rutile titanium(IV) oxide (#136), Ge at the Ti position (GeTi), chemical potentials referenced to the elemental phases
functional: r2SCAN with HSE06 band edges
remark: not checked against measurements
defect formation energy at mid-gap: 4.70 eV
favoured charge state with the Fermi energy at the middle of the band gap: 0.00 e

cassiterite (tin(IV) oxide), interstitial Na (Na<sub>i</sub>), chemical potentials referenced to the elemental phases
functional: rev-vdW-DF2 with HSE06 band edges
remark: a lower state may be missing; not checked against measurements
defect formation energy at mid-gap: -0.70 eV
favoured charge state with the Fermi energy at the middle of the band gap: 1 e

zinc-blende CdS (F-43m), interstitial Ti, with the pure elements as reservoirs
functional: r2SCAN with HSE06 band edges
remark: a lower state may be missing; an unsure finite-size correction; not checked against measurements
defect formation energy at mid-gap: -0.43 eV
favoured charge state with the Fermi energy at the middle of the band gap: 3 e

monoclinic ZrO2 (P21/c), Si on O's site, on the 4e site with 3 Zr + 1 O neighbours at a mean 2.21 Å, with the pure elements as reservoirs
functional: rev-vdW-DF2 with HSE06 band edges
remark: an unsure finite-size correction; not checked against measurements
defect formation energy at mid-gap: 5.25 eV
favoured charge state with the Fermi energy at the middle of the band gap: 4 e

2H-tungsten(IV) selenide (#194), Cu at the W position (CuW), chemical potentials referenced to the elemental phases
functional: rev-vdW-DF2 with HSE06 band edges
remark: not checked against measurements
defect formation energy at mid-gap: 4.31 eV
favoured charge state with the Fermi energy at the middle of the band gap: -1 e

monoclinic ScAl<sub>7</sub>N<sub>8</sub> (#8), Hf at the Sc position (HfSc), ordered alloy, chemical potentials referenced to the elemental phases
functional: HSE06
remark: a hybrid suits this metal reservoir poorly; not checked against measurements
defect formation energy at mid-gap: 0.32 eV
favoured charge state with the Fermi energy at the middle of the band gap: 1 e
E<sub>form</sub> at the VBM (q = +1): -2.36 eV
E<sub>form</sub> at the VBM (q = 0): 2.54 eV

tetragonal PbTiO3 (P4mm), Na on Ti's site, with the pure elements as reservoirs
functional: rev-vdW-DF2 with HSE06 band edges
remark: not checked against measurements
defect formation energy at mid-gap: 5.35 eV
favoured charge state with the Fermi energy at the middle of the band gap: -3 e

4H-carborundum, interstitial P (P<sub>i</sub>), chemical potentials referenced to the elemental phases
functional: HSE06
remark: a lower state may be missing; not checked against measurements
defect formation energy at mid-gap: 8.53 eV
favoured charge state with the Fermi energy at the middle of the band gap: 1 e
E<sub>form</sub> at the VBM (q = +3): 4.91 eV
E<sub>form</sub> at the VBM (q = +1): 6.96 eV
E<sub>form</sub> at the VBM (q = -1): 11.38 eV

2H-MoSe2 (P63/mmc), interstitial B, with the pure elements as reservoirs
functional: rev-vdW-DF2 with HSE06 band edges
remark: a lower state may be missing; not checked against measurements
defect formation energy at mid-gap: 2.67 eV
favoured charge state with the Fermi energy at the middle of the band gap: 0.00 e

C-type yttrium sesquioxide, C at the O position (CO), chemical potentials referenced to the elemental phases
functional: HSE06
remark: not checked against measurements
defect formation energy at mid-gap: 8.70 eV
favoured charge state with the Fermi energy at the middle of the band gap: 2 e
E<sub>form</sub> at the VBM (q = +4): -2.22 eV
E<sub>form</sub> at the VBM (q = +2): 3.04 eV
E<sub>form</sub> at the VBM (q = 0): 9.27 eV
E<sub>form</sub> at the VBM (q = -1): 12.71 eV

rhombohedral BaTiO3 (R3m), interstitial K, with the pure elements as reservoirs
functional: HSE06
remark: a lower state may be missing; not checked against measurements
defect formation energy at mid-gap: 5.17 eV
favoured charge state with the Fermi energy at the middle of the band gap: 1 e
E<sub>form</sub> at the VBM (q = +1): 3.03 eV

cubic scandium sesquioxide, interstitial As (As<sub>i</sub>), chemical potentials referenced to the elemental phases
functional: HSE06
remark: a lower state may be missing; not checked against measurements
defect formation energy at mid-gap: 5.14 eV
favoured charge state with the Fermi energy at the middle of the band gap: 1 e
E<sub>form</sub> at the VBM (q = +3): -3.40 eV
E<sub>form</sub> at the VBM (q = +1): 2.28 eV

cristobalite-like germanium(IV) selenide (#122), P at the Ge position (PGe), chemical potentials referenced to the elemental phases
functional: r2SCAN+rVV10 with HSE06 band edges
remark: not checked against measurements
defect formation energy at mid-gap: 1.27 eV
favoured charge state with the Fermi energy at the middle of the band gap: 1 e

zinc-blende GeSi, interstitial Pt (Pt<sub>i</sub>), chemical potentials referenced to the elemental phases
functional: r2SCAN with HSE06 band edges
remark: a lower state may be missing; not checked against measurements
defect formation energy at mid-gap: 1.45 eV
favoured charge state with the Fermi energy at the middle of the band gap: 0.00 e

HfZrO4 (Cmmm), Bi on Zr's site, with the pure elements as reservoirs
functional: HSE06
remark: a hybrid suits this metal reservoir poorly; not checked against measurements
defect formation energy at mid-gap: 8.06 eV
favoured charge state with the Fermi energy at the middle of the band gap: -1 e
E<sub>form</sub> at the VBM (q = +1): 6.55 eV
E<sub>form</sub> at the VBM (q = -1): 10.72 eV

elemental silicon (Si), substitutional Mn (MnSi), chemical potentials referenced to the elemental phases
functional: HSE06
remark: a hybrid suits this metal reservoir poorly; not checked against measurements
defect formation energy at mid-gap: 1.91 eV
favoured charge state with the Fermi energy at the middle of the band gap: 0.00 e
E<sub>form</sub> at the VBM (q = +1): 1.76 eV
E<sub>form</sub> at the VBM (q = 0): 1.91 eV
E<sub>form</sub> at the VBM (q = -1): 2.59 eV